Simulation summary

Ba3GaN3 (P63/m), (0001) surface | r²SCAN | surface energy 0.4 J/m2
Ba3Hf5O13 (103) surface (I-4m2, tetragonal) | r²SCAN | surface energy 1.3 J/m2
CdAsP (112) surface (I2_12_12_1, orthorhombic) | r²SCAN | surface energy 0.6 J/m2
Cu6GaGe (0001) surface (P-6m2, hexagonal) | r²SCAN | surface energy 1.2 J/m2
Sr8Ti7SiO24 (21-31) surface (R-3, rhombohedral) | r²SCAN | surface energy 1.4 J/m2
PbHf3Si4O16 (210) surface (P-4m2, tetragonal) | r2SCAN+rVV10 | surface energy 1.7 J/m2
Sc2MgCu2 (P4/mbm), (310) surface | r²SCAN | surface energy 1.4 J/m2
Ba2CuNbO6 (Fm-3m), (110) surface | r²SCAN | surface energy 1.1 J/m2
Cs3Pd2 (0001) surface (R-3, rhombohedral) | r²SCAN | surface energy 0.1 J/m2
Zr2Cu2As3 (0001) surface (P6_3/mmc, hexagonal) | r²SCAN | surface energy 0.6 J/m2
TaNb2MoIr2Pt6 (010) surface (Pmm2, orthorhombic) | r²SCAN | surface energy 2.4 J/m2
Sr12RuGe3H6O4 (Im-3), (110) surface | r²SCAN | surface energy 0.7 J/m2